Calculated properties

r2SCAN+U predicts that Cu3Co3Te2O12 in R-3 has a formation energy of -1.14 eV per atom.